First-principles data

According to r²SCAN ΔSCF on r²SCAN+rVV10 geometries, an F atom (bonded to 2 W of the surface; one of 2 alike) of reacted CF3 (split into CF (on W) and 2 × F (on W)) on uncovered (110) face of tungsten (coverage 0.88 per nm²) (remark: its lab check passed, but had no case like this; other products may be lower) has a core-level F 1s binding energy (from the Fermi level, calibrated to one measured line) of 684.46 eV.
At the RPBE on r²SCAN geometries level, rhenium diffusion by exchange with a vacancy in cubic RhAl (rhodium aluminide) in Pm-3m, No. 221 (on Rh's site, paired with a vacancy of Rh) (remark: the same calculation in r2SCAN missed its lab check) shows an activation energy of diffusion at a fixed vacancy concentration of 4.21 eV.
At the harmonic transition-state theory on rev-vdW-DF2 level, the dissociation of adsorbed HCOOH into adsorbed CHOH and O on Rh(111) at an EtCp precoverage of 1.9 nm⁻² (1.57 nm² cell) (remark: this method missed its lab check on clean surfaces' barriers; any barrier to entering the layer is left out) shows a log10 of the reaction probability per collision from the gas (300 °C, if the layer doesn't block it) of -6.4.
At the r²SCAN+rVV10 level, the band of the Hf-O stretch of O bonded to Al and Hf (mixed with the Al-O stretch of O bonded to Al and Hf; one mode per cell) at the reacting site after the step Al-O-H* + HfCl4 → Al-O-HfCl3* + HCl (earlier: AlMe3 monomer binds at O-H and loses Me as CH4, then H2O replaces the grafted group's Me with OH, releasing CH4 (twice)) on OH-terminated α-cristobalite SiO2(101) with 4.9 single Si-OH groups per nm² (1.6 nm² cell) (remark: the product may have lower forms) shows a mean length of the stretching bonds of 1.869 Å, a Cartesian force constant between the bond's two atoms (along the bond) of 29.1 eV/Å² and a share of the named motion in the band of 41 %.
According to PBE0-D3(BJ)/SMD//B3LYP-D4, the aqueous cleavage of the Si-N bond of Si(NH2)2(OH)-NH2 (a cluster model of silicon nitride) by H3PO4 with H3O⁺ (3 further explicit waters, etchant at 1 mol/L, its parts already together, associative path) (remark: this method missed its lab check) has a Gibbs energy of the reactant complex relative to the separated reactants (25 °C) of -50.4 kJ/mol, a Gibbs energy of the first intermediate relative to the separated reactants (adduct, 25 °C) of -107.6 kJ/mol, a Gibbs energy of the second transition state relative to the separated reactants (H transfer, 25 °C) of -100.3 kJ/mol, a Gibbs energy of the second intermediate relative to the separated reactants (adduct, 25 °C) of -108.1 kJ/mol, a Gibbs energy of the third transition state relative to the separated reactants (Si-O forms, 25 °C) of -74.3 kJ/mol and a Gibbs energy of the third intermediate relative to the separated reactants (adduct, 25 °C) of -122.0 kJ/mol.
When CdTe (F-43m) is measured, the defect level below the conduction band is 0.95 eV (for Ge, deep donor, Cd site). At the HISS level, Ge on Cd's site in zinc-blende CdTe in F-43m (net spin 1 μB at charge +1 and 0 μB at charge 0) (remark: this method missed its lab check) shows a transition level above valence band (+1/0) of 0.86 eV and a transition level below conduction band (+1/0) of 0.99 eV.
At the DFT-PBEsol level, the band of the antisymmetric Ga-N stretch of NH bonded to three Ga (mixed with the Ga-N stretch of NH2 bonded to Ga; 11 modes per cell) on GaN(10-10), with one NH2 on each top Ga and one H on each top N (1.0 nm² cell) (remark: not checked against measurements; less sure, as it couples to atoms that were held) shows an infrared intensity (per cell, field normal to the surface) of 2.8 km/mol.
According to hybrid DFT (HSE06), Rh on Mg's site in MgZn3Se4 in P-43m (an ordered alloy) has an emission width at 300 K (hole capture at charge -1) of 0.33 eV.